DFT results

When a 2D sheet of TiSnS4 (+1.5% biaxial strain in its plane) is calculated with GGA-PBE, the E(ε) − E(0) is 3.969 meV/atom and the average in-plane stress σ2D (+ tensile, − compressive) is 1.135 N/m.

We ran optB88-vdW on ordered TlCl0.5I0.5 (Amm2) (-2.4% biaxial strain in the (001) plane, other dimensions held) and found that its E(ε) − E(0) is 7.601 meV/atom and its average in-plane stress (tensile positive) is -1.446 GPa.

When hexagonal FeTe (+0.5% uniaxial strain along [0001]) is calculated with MACE-MPA-0 (machine-learned potential), the E(ε) − E(0) is 0.150 meV/atom and the longitudinal stress in uniaxial tension (+) or compression (−) is 0.513 GPa.

When MoN (P63/mmc) (+2.4% uniaxial strain along [0001]) is calculated with r²SCAN, the E(ε) − E(0) is 11.17 meV/atom and the longitudinal stress in uniaxial tension (+) or compression (−) is 14.84 GPa.